compound	case	method	Wiberg bond index (WBI) for the Si-Si bond to the departing group	intrinsic atomic orbital partial charge on the central silicon atom [e]	IAO-derived partial atomic charge on the Si being displaced [e]	Wiberg bond index (WBI) for the incipient Si–O bond
the first transition state in the aqueous oxidation of the Si-Si bond of Si(OH)3-SiH3 (a cluster model of silicon) by HO2⁻	2 further explicit waters, etchant at 1 mol/L, multistep oxidation; at this point: Si-O forms	ωB97M-V/SMD//B3LYP-D4	0.87	1.53	0.25	0.28
transition state in the aqueous cleavage of the Si-Si bond of SiH3-SiH3 (a cluster model of silicon) by acid hydrolysis with H3O⁺	3 further explicit waters, etchant at 1 mol/L, direct path with no adduct; at this point: Si-O forms, Si-Si breaks and 2 H transfers	ωB97M-V/SMD//B3LYP-D4	0.35	0.83	0.07	0.46